Computed values

1. RbAuCdS2(001) slab in Pcca, film thickness 3.5 Å: HSE EA 2.86 eV
2. Sn3Ge2S2Se8 in Cm: r²SCAN+D3(BJ) enthalpy of formation -0.34 eV/atom